Simulation summary

Compound & Symmetry & Method & Remark & Calculated band gap Eg [eV] & experiment \\
\hline
hexagonal Ta2MgBa3O9 & P63/mmc & HSE06 & - & 5.13 & - \\
CsBi5S8 & C2/m & HSE06 & - & 1.51 & - \\
rhombohedral ordered GeTe0.2Se0.8 & R3m & r2SCAN+rVV10 & - & 0.43 & - \\
orthorhombic ordered Sn0.25Ge0.75O2 & Immm & G0W0 with spin-orbit coupling & - & 3.88 & - \\
rhombohedral Co4Fe5Ge & R-3m & r²SCAN & - & 0.00 & - \\
hexagonal Al2ScCON & P63mc & TASK & - & 1.81 & - \\
rock-salt BaSe & Fm-3m & r²SCAN & - & 2.39 & band gap = 3.42 eV (NaCl type, single crystal, 2 K, indirect, X conduction band to Γ valence band) \\
tetragonal SnZnAg2S4 & I-4 & an optimally tuned hybrid with spin-orbit coupling & - & 1.94 & - \\
monoclinic In3AsSe6 & Pm & r²SCAN & - & 0.82 & - \\
tetragonal Ag3La20LiS32 & I-4 & r2SCANh & - & 2.50 & - \\
tetragonal InMg2AgTe4 & I-42m & GGA-PBEsol & - & 1.10 & - \\
rhombohedral Sr6MgHfB6O18 & R-3 & HSE06 & - & 6.67 & - \\
monoclinic ZrPrO2N & P21/c & HSE06 & 4f levels left out & 3.18 & - \\
trigonal In2Ca2S5 & P-3m1 & DD-RSH-CAM with spin-orbit coupling & - & 2.25 & - \\
orthorhombic CdHgOSe & Pca21 & HSEsol & - & 0.18 & - \\
orthorhombic Mg16NS15 & Fmm2 & r2SCANh & - & 1.76 & - \\